Calculations on a Ga atom (neighbours O at 1.84, 1.85 and 1.86 Å; H at 1.62 Å; nearest metal Zn at 3.02 Å; 1.62 Å from the defect) at an O vacancy holding two H (charge +2; as one H on metal and a hydroxyl; the missing O was bonded to 2 Ga and 1 Zn; nearest metals Ga at 1.7 Å, Zn at 2.0 Å, Ga at 2.9 Å, Zn at 3.0 Å and Ga at 3.3 Å) in a-GaZnO (Ga:Zn = 1:5) with HSE06 on r2SCAN geometries (remark: such values missed their lab check; a learned potential made the glass) yield a ⁷¹Ga QCC (C_Q) of 8.3 MHz and a quadrupolar asymmetry parameter ηQ of 0.68.
With r2SCAN meta-GGA, we obtain for carbon substituting for oxygen complexed with silicon substituting for gallium in β-gallia (#12) (charge -1, at a 4-fold site of O and a 4-fold site of Ga, Cs symmetry, atom: the defect's Si, with 3 O and 1 C as neighbours) an on-site force constant along the stiffest axis (all other atoms fixed) of 38.4 eV/Å², a self-force constant along the middle principal axis with the rest of the lattice frozen of 35.1 eV/Å² and a self-force constant along the softest principal axis with the rest of the lattice frozen of 30.4 eV/Å².